Computed values

the (001) Ta5W6Mo surface (No. 71) (13.5 Å slab) was studied in r2SCAN, where its density of states within about 0.2 eV of the Fermi energy equals 0.680 states/eV per atom.